Simulation summary

tetragonal TiBrCl(100) surface (space group P4/nmm), 4.6 Å film by GGA-PBE => ionization potential 3.5 eV
HfSSe, sheet by HSEsol (remark: doubtful) => ionization potential 6.2 eV
rhombohedral Bi2SSe2 (space group R-3m), sheet, 3 layers by PBE+D3(BJ) => ionization potential 5.5 eV
1T-SnSe2, sheet, 4 layers by vdW-DF-cx => ionization potential 5.9 eV